{"formula": "HfBe2", "sg": "P63/mmc", "xc": "DFT (PBEsol)", "logarithmic average phonon frequency ω_log [meV]": 25.3, "twice the first moment of the Eliashberg function α²F(ω) [meV²]": 392}
{"formula": "LiRh₆Si₄", "sg": "#187", "xc": "DFT (PBEsol)", "logarithmic average phonon frequency ω_log [meV]": 20.5, "twice the first moment of the Eliashberg function α²F(ω) [meV²]": 168}